Simulation summary

gas-phase dissociation ZnMe(Me-amd)⁺ → ZnMe + Me-amd⁺ (rearranged), Me-amd: N,N'-dimethylacetamidinato | ωB97M-V//ωB97X-D3(BJ) (remark: not checked against measurements) | dissociation energy at 0 K 4.52 eV
e + AlH3(pyridine) → AlH2(pyridine) + H⁻ (dissociative attachment, gas phase), py: pyridine | B2GP-PLYP-D3(BJ)//ωB97X-D3(BJ) (remark: not checked against measurements) | thermochemical threshold energy at 0 K 2.92 eV
amorphous HfO2 film surface with an areal OH density of 6.7/nm², tetrakis(dimethylamido)hafnium adsorbed on a full inhibitor layer of acetylacetone (enol) (bound by Hacac + OH* → C5H7O2* + H2O; 3.3 per nm²), less one molecule per cell,, 1.19 nm² cell | transition-state theory on r2SCAN+rVV10 (remark: not checked against measurements; one patch of a glass that a learned potential made; with estimated vibrations) | Arrhenius activation energy of molecular desorption (250 °C) 0.65 eV | log10 of the prefactor of molecular desorption in s⁻¹ (250 °C) 19.1 | log10 of the rate constant of molecular desorption in s⁻¹ (150 °C) 11.3 | log10 of the rate constant of molecular desorption in s⁻¹ (250 °C) 12.8
GaAs (F-43m) with Ge on 3.7% of the Ga sites (8.1×10²⁰ cm⁻³), periodic array of neutral dopants, at the undoped r2SCAN lattice, no spin-orbit coupling | HSE06 on r2SCAN geometries (remark: not checked against measurements) | Fermi level above the conduction band edge (undoped host with as many electrons in rigid bands) 0.765 eV | density of states at the Fermi level (undoped host with as many electrons in rigid bands) 5.6e+21 per eV per cm³
F on O's site in a stack of amorphous SiO2 between Ru(0001) electrodes with 1.1 more O per nm², 7.2 Å from the electrode's outer plane at interface 1, in the amorphous SiO2, at a site bonded to 2 Si, 10.5×10¹³ per cm² | DFT (r2SCAN) (remark: one site in one model) | charge state at the electrode's Fermi level 0.00 e | number of Bader electrons that the electrode gains from the defect 0.03 | Bader charge of the F atom -0.87 e | length of the F atom's shortest bond, to Si 1.57 Å
amorphous In-Ga-Zn oxide (In:Ga:Zn = 1:1:4), Zn atom (neighbours O at 1.89, 1.95 and 1.99 Å; nearest metal Zn at 2.89 Å; 1.95 Å from the defect) at an O vacancy (charge +1; the missing O was bonded to 1 In and 3 Zn; nearest metals Zn at 1.7 Å, Zn at 1.9 Å, In at 2.1 Å, Zn at 2.5 Å and Ga at 3.6 Å) | HSE06 on r2SCAN geometries (remark: not checked against measurements; a learned potential made the glass; it may ionize in a larger cell; the isotropic part lacks core polarization; this form is never the stable one in HSE06) | isotropic ⁶⁷Zn hyperfine coupling 90.0 MHz | principal ⁶⁷Zn hyperfine value (smallest in size) 83.0 MHz | principal ⁶⁷Zn hyperfine value (middle in size) 86.0 MHz | principal ⁶⁷Zn hyperfine value (largest in size) 101 MHz
hydroxylated m-ZrO2(-111), bridging OH coverage 4.5 nm⁻², MoCl5 adsorbed on a full inhibitor layer of trimethoxy(propyl)silane (bound by Si(nPr)(OMe)3 + H* → SiC5H13O2* + CH4O; 2.3 per nm²), 1.33 nm² cell | optB88-vdW//r2SCAN+rVV10 (remark: not checked against measurements; includes a rearrangement of the surface) | molecular adsorption energy (negative if bound) -0.56 eV
gas-phase dissociation CH2NMe2 → MeN=CH2 + CH3, parent molecule: dimethylaminomethyl radical | r2SCAN-D4//ωB97X-D3(BJ) (remark: not checked against measurements) | bond dissociation energy at 0 K 0.85 eV
the reaction hfac* + HCOOH* → Hhfac* + HCOO* on Ir(111), Hhfac: hexafluoroacetylacetone (enol), hfac: hexafluoroacetylacetonate | harmonic transition-state theory on rev-vdW-DF2 (remark: this method missed its lab check on barriers) | log10 of the backward rate constant in s⁻¹ (300 °C, per site at unit coverages) 8.8
a regular Si-O bond near the interface of Al2O3 on Si(001), 0.0 Å into the Si from interface 1, the upper (001) face of Si against Al2O3, total charge 0, reaction: Si-O + H2 → Si-H + H-O | RPBE (remark: one path at one site in one model; not checked against measurements) | energy of the initial state relative to the neutral site alone and H2 in the gas 0.48 eV | energy of the transition state relative to the neutral site alone and H2 in the gas 2.76 eV | energy of the final state relative to the neutral site alone and H2 in the gas 2.34 eV
isolated Sn⁰–Sn⁰ atom pair, lowest electronic state found, spin-unrestricted | scalar-relativistic Hartree-Fock (remark: unlike r2SCAN's) | net number of unpaired spins (0.35 Å apart) 2 | net number of unpaired spins (0.4 Å apart) 2 | net number of unpaired spins (0.45 Å apart) 2 | net number of unpaired spins (0.6 Å apart) 4 | net number of unpaired spins (0.9 Å apart) 2 | net number of unpaired spins (2 Å apart) 2
monoclinic ordered Ga0.125Al0.875N (Cm, monoclinic), tantalum atom occupying a gallium lattice site (Ta_Ga), an ordered alloy | hybrid DFT (HSE06) | highest stable charge 2 e | lowest stable charge -1 e
F-atom loss on electron ionization of gaseous InFI2 (products: InI2⁺ + F + 2 e⁻) | ωB97M-V//ωB97X-D3(BJ) (remark: not checked against measurements) | thermochemical threshold energy at 0 K 11.86 eV
decomposition of adsorbed MoO2I2 to adsorbed MoO2I and adsorbed I on the silicon-terminated (10-11) face of hexagonal MoSi2 | r2SCAN+rVV10//rev-vdW-DF2 (remark: this method puts whole depositions too far uphill; the surface itself rearranges) | reaction energy (each species adsorbed separately) -0.60 eV
clean W(110), reaction Ru(dmbd)(CO)3 → C9H9O3Ru* + H* (by C-H scission; Ru(dmbd)(CO)3 = tricarbonyl(2,3-dimethylbutadiene)ruthenium), 1.13 nm² cell | rev-vdW-DF2//r2SCAN+rVV10 (remark: not checked against measurements) | reaction energy (from the separated reactants to the adsorbed products) -4.99 eV
alpha-Al2O3 (R-3c, rhombohedral), carbon–hydrogen complex (C_Al–H_i), charge 0, C3 symmetry, local vibrational mode: the 3rd highest of 4 | PBEsol at r2SCAN's lattice (remark: its lab check passed, but had no case like this) | harmonic wavenumber 997 cm-1
Si(100)-(2×1) passivated with one Cl per dimer atom (two per dimer), etch step (*Ge)SiCl3 + *Ge-Cl → *Ge-*Ge + SiCl4(g) (SiCl4 leaving, with a neighbour's Cl; once the site has reacted with 2 Cl2; Ge in place of three of the site's Si neighbours), 1.18 nm² cell | transition-state theory on rev-vdW-DF2//r2SCAN+rVV10 (remark: r2SCAN+rVV10 missed its lab check on barriers; includes the strain of a crowded layer) | log10 of the rate constant of crossing the barrier in s⁻¹ (25 °C) 7.9 | log10 of the rate constant of crossing the barrier in s⁻¹ (250 °C) 10.1 | log10 of the rate constant of crossing the barrier in s⁻¹ (600 °C) 11.3
Nb vacancy on Al/Nb-terminated D022 Al3Nb(112), ideal cut | DFT (PBEsol) (remark: not checked against measurements; uses lower magnetic states in which it wasn't relaxed) | effective formation energy (against the bulk, stoichiometric crystal at 300 °C) 0.32 eV
reaction H2O(g) + e⁻ → H⁺(g) + OH⁻(g) + e⁻ | r2SCAN-D4//ωB97X-D3(BJ) (remark: not checked against measurements) | thermochemical threshold energy at 0 K 16.86 eV
InGaZnO4 in the amorphous phase, O atom (bonded to 2 In and 1 Zn; to 3 In and 1 Zn without the defect; 3.46 Å from the defect) at an O vacancy (charge +2; the missing O was bonded to 1 In and 3 Zn; nearest metals Zn at 2.0 Å, In at 2.2 Å, Zn at 2.4 Å, Zn at 2.7 Å and Zn at 3.3 Å) | LAK on r2SCAN geometries (remark: such values missed their lab check; a learned potential made the glass; includes a lasting rearrangement of the glass) | quadrupole coupling C_Q of ¹⁷O 3.77 MHz
GeSi3 (P-4m2), F on Ge's site, an ordered alloy | r2SCAN with HSE06 band edges (remark: this method missed its lab check on levels) | zero phonon line (electron capture at charge +1) 0.62 eV
initially bare Al(111), after adsorbing 21.8 F per nm², reaction HF(g) → F(surface) + 1/2 H2(g), 0.83 nm² cell | rev-vdW-DF2//r2SCAN+rVV10 (remark: r2SCAN+rVV10 missed its lab check; a rebuilt layer, which a real surface needn't reach) | mean reaction energy (from zero up to this coverage) -1.86 eV
the aqueous cleavage of the Si-Br bond of Si(SiH3)3-Br (a cluster model of silicon after a halogen's etch) by OH⁻, 3 further explicit waters, etchant at 1 mol/L, direct path with no adduct | DLPNO-CCSD(T)/CBS//B3LYP-D4 plus ωB97M-V/SMD solvation (remark: this method missed its lab check) | Gibbs energy of the reactant complex relative to the separated reactants (25 °C) 47.8 kJ/mol | Gibbs energy of the product complex relative to the separated reactants (25 °C) -84.2 kJ/mol
trigonal Nb2N (P-31m, trigonal), H_i diffusion | RPBE on rescaled r2SCAN geometries (remark: not checked against measurements; reaching this path from the most stable site may cost more) | migration barrier for diffusion in three dimensions (without zero-point energy) 0.93 eV | migration barrier for diffusion in three dimensions (with zero-point energy from r2SCAN) 1.01 eV
NH3 adsorbed on AlN(0001), with NH2 on three in four of the top Al atoms and NH3 on the rest, coverage 1.00 per nm², intact | HSE06-D3//r2SCAN+rVV10 (remark: not checked against measurements; the slab has an unscreened polarization field) | adsorption energy (negative if bound) -0.25 eV
orthorhombic ordered Hf0.5Zr0.5O2 (Cmmm, orthorhombic), bismuth atom occupying a hafnium lattice site (Bi_Hf) | r2SCAN with HSE06 band edges (remark: spin-orbit coupling matters here, and is left out; the host's gap may be too narrow; this method missed its lab check) | transition level above valence band (+1/-1) 1.89 eV | transition level below conduction band (+1/-1) 3.41 eV
reaction NH3* → NH2* + H* on Ru(0001) precovered with 1.3 dmpd per nm², 1.59 nm² cell, dmpd: 2,4-dimethylpentadienyl | RPBE//rev-vdW-DF2 | activation barrier from the adsorbed reactant 1.17 eV | reverse activation barrier from the separately adsorbed products 1.35 eV
TiO2(101) (anatase, clean surface), ordered monolayer of the phosphonic acid C18H39O3P (R-PO(OH)2 → RPO3H* + H*, R = octadecyl, H* on a surface anion), 5.17 molecules per nm², 2 per cell | rev-vdW-DF2 (remark: this kind of calculation missed its lab check; such tilts were far too large; protons moved, so the layer isn't quite the equation's product) | mean tilt of the tails from the surface normal 26.5 degrees
4H-SiC, arsenic–vacancy complex (As_Si–V_C), 4H polytype, charge +2, spin 1/2, on the hexagonal site of C and the hexagonal site of Si, about C3v symmetry, nucleus: Si with 4 C at 1.87 to 1.90 Å, 3.15 Å from the atom with the most spin, mean of 3 alike | r2SCAN on HSE06 geometries | net spin on the atom (in its Voronoi cell) 0.012 electrons
an isolated pair of neutral Ge and Se atoms, lowest electronic state found, head-on collision, by centre-of-mass energy | scalar-relativistic ωB97M-V (remark: not checked against measurements) | distance of closest approach (at 1 eV) 1.644 Å | distance of closest approach (at 3 eV) 1.593 Å | distance of closest approach (at 10 eV) 1.471 Å | distance of closest approach (at 30 eV) 1.286 Å | distance of closest approach (at 100 eV) 1.030 Å | distance of closest approach (at 300 eV) 0.809 Å
zinc-blende Ge0.5Si0.5 (F-43m, cubic), gold atom occupying a germanium lattice site (Au_Ge), ordered model, charge -1 | hybrid DFT (HSE06) (remark: rough, as its electronic state depends on the k-points; the force constants are rough) | on-site force constant of Au (softest direction) 8.1 eV/Å² | on-site force constant of Au (intermediate direction) 12.3 eV/Å² | on-site force constant of Au (stiffest direction) 12.5 eV/Å²
Mo-terminated A15 Mo3Si(111) with a flat, clean surface, primitive surface cell | DFT (r2SCAN) (remark: not checked against measurements) | fraction of electrons reflected into another band 0.75